DFT results

crystal, system, functional, result
the gas-phase reaction Zr(N(CH3)2)4 + C6H5OH → Zr(OC6H5)(N(CH3)2)3 + HN(CH3)2, "second reactant: a molecular model of a phenolic hydroxyl; surface modeled: an oxidised carbon mask, or a resist", ωB97X-D3(BJ), d(Zr–O) of the new bond in the first product 2.00 Å; Mayer's bond order for the new zirconium-oxygen bond in the first-listed product 0.77; q_Hirshfeld(Zr) in product 1 0.70 e; H-N bond length in the second product (bond formed by the reaction) 1.01 Å; Mayer bond order of the new H-N bond in the second product 0.98
second intermediate in the aqueous cleavage of the Zr-O bond of ZrF3-OSi(OH)3 (a cluster model of a silicate of Zr) by HCl, "3 further explicit waters, etchant at 1 mol/L, its parts already together, a path on which the metal first binds the new group; at this point: with the bond whole and a new group other than water on the metal", B3LYP-D4/C-PCM, Zr–O(leaving group) distance 2.267 Å; interatomic distance between Zr and Cl in the new bond 2.526 Å; new bond–leaving group bond angle 84 deg